Computed values

At the r2SCAN level, In3AsSb2 in Imm2 (at 4 GPa) shows a volume of 31 Å³ per atom.
According to PBE+U, BaMn2B2O7 in P1 has a volume of 16 Å³ per atom.